Substitutional F on the O site complexed with substitutional Al on the Hf site in hafnium dioxide (HfO2) (Pca2_1) (charge -1, spin 1/2, on the O site with 3 Hf at a mean 2.10 Å, about C1 symmetry, nucleus: Hf with 7 O at 2.06 to 2.27 Å, 3.46 Å from the atom with the most spin) was studied in hybrid DFT (HSE06) (remark: this charge is never the stable one; the electron may be partly the host's own), where its net spin within the atom's Voronoi cell equals 0.060 electrons, its PAW-sphere p spin population of the atom equals 0.001 electrons and its atomic d spin population ρd (PAW sphere) equals 0.048 electrons.

Within DD-PBE0 on HSE06 geometries, substitutional Re on the Si site in 4H-silicon carbide (P6_3mc) (4H polytype, charge 0, spin 1/2, on the hexagonal site of Si, about Cs symmetry, nucleus: Si with 4 C at 1.88 to 1.89 Å, 3.13 Å from the atom with the most spin) (remark: a mean over unlike nuclei or directions) is found to have a net spin within the atom's Voronoi cell of 0.018 electrons.

Within r2SCAN on HSE06 geometries, a substitutional Sb atom complexed with a substitutional S atom in diamond cubic silicon (charge 0, spin 1/2, about C3v symmetry, nucleus: Si with 4 Si at 2.35 to 2.37 Å, 3.75 Å from the atom with the most spin, mean of 6 alike) (remark: the cell is far too small for this state) is found to have a net spin within the atom's Voronoi cell of 0.013 electrons.

A vacancy on the O sublattice complexed with substitutional La on the Zr site in ordered Hf0.5Zr0.5O2 (Pc) (polar orthorhombic phase, Hf and Zr in alternate (001) planes, charge 0, spin 1/2, on the O site with 1 Hf and 2 Zr at a mean 2.11 Å, about C1 symmetry, nucleus: Hf with 7 O at 2.03 to 2.26 Å, 3.51 Å from the atom with the most spin) was studied in PBEsol on HSE06 geometries, where its net spin within the atom's Voronoi cell equals 0.008 electrons.

Within hybrid DFT (HSE06), substitutional Ag on the Mg site in rock salt magnesia (charge 0, spin 1/2, about D4h symmetry, nucleus: Ag with 6 O at 2.14 to 2.26 Å, part of the defect and with the most spin) is found to have a net spin within the atom's Voronoi cell of 0.505 electrons, a net s-electron spin within the atom's projector augmented-wave sphere of -0.004 electrons, a PAW-sphere p spin population of the atom of -0.005 electrons and an atomic d spin population ρd (PAW sphere) of 0.526 electrons.

Sc on La's site in hexagonal La2O3 (P-3m1) (charge +1, spin 1/2, about Cs symmetry, nucleus: La with 7 O at 2.33 to 2.77 Å, 2.77 Å from the atom with the most spin, mean of 2 alike) was studied in r2SCAN on HSE06 geometries, where its net spin within the atom's Voronoi cell equals -0.006 electrons.

Mg on C's site next to interstitial H in C (Fd-3m) (charge 0, spin 1/2, about Cs symmetry, nucleus: C with 4 C at 1.46 to 1.56 Å, 1.46 Å from the atom with the most spin, mean of 2 alike) was studied in r2SCAN on HSE06 geometries, where its net spin within the atom's Voronoi cell equals 0.001 electrons.